Calculated properties

MgVSiO5 (Cc)
functional: SCAN
largest spin moment on one atom: 1.003 μB

(110) Gd2Ge2O7 surface (C2/m), 11.1 Å film
functional: PBEsol
largest spin moment on one atom: 6.857 μB

(11-20) GdRbO2 surface (R-3m), 5.3 Å film
functional: HSE06
largest spin moment on one atom: 6.933 μB

(11-20) CrTl2NaCl6 surface (P-3m1), 13.8 Å film
functional: HISS
largest spin moment on one atom: 2.894 μB

KGdS2 (R-3m)
functional: HSE06
largest spin moment on one atom: 6.863 μB

(100) NiRb2Br5 surface (I4mm), 7.4 Å film
functional: PBEsol
largest spin moment on one atom: 0.642 μB

(001) monoclinic wolframite-type WCuO4 surface (P2/c), 7.5 Å film
functional: r2SCAN
remark: not the ground state
largest spin moment on one atom: 0.704 μB

Fe2O3 (R-3c)
functional: HSE06
largest spin moment on one atom: 0.992 μB
lab value: Fe2O3 (hematite, R-3c): ordered moment 4.9 μB (for Fe, bulk)